The reaction O-Pd(acac)* + HCOOH → O-Pd(O2CH)* + Hacac (co-reactant's ligand exchange; following O-H* + Pd(acac)2 → O-Pd(acac)* + Hacac; the grafted Pd is bonded to one O and one OH of the surface) on OH-terminated α-cristobalite SiO$_2$(101) with 4.9 OH nm⁻² as single silanols (cell area 1.63 nm²) was studied in r²SCAN+rVV10 (remark: other bonds change too), where its change in zero-point energy from isolated reactants to isolated products equals 0.06 eV.